Computed values

N_{C} in a sheet of Nb2CSe2 (1 out of 9) was studied in SG4 (remark: doubtful: it includes the strain energy of another functional's geometry), where its substitution energy equals -0.92 eV.